Calculated properties

At the PBEsol+D3(BJ) level, NaLiCaMgBr6 [R3, #146] (remark: doubtful: it includes the strain energy of another functional's geometry) shows an excess enthalpy over a mechanical mixture of R3 Li2CaMgBr6 and R3 Na2CaMgBr6 of 6.904 meV per atom.